## AlCuLaSi₂ (I4̄m2, #119)
DFT-r2SCAN results
mass per unit volume: 5.230 g cm⁻³
⟨d_NN⟩: 2.629 Å
lattice parameter along the a axis: 4.123 Å
unit cell dimension c: 10.67 Å
mean distance d_avg of the 16 nearest atoms from the La site: 3.270 Å

## MoTa (Cmmm, #65)
DFT-PBEsol results
S-wave velocity of the polycrystalline material: 2.468 km s⁻¹
Debye temperature (elastic): 325.1 K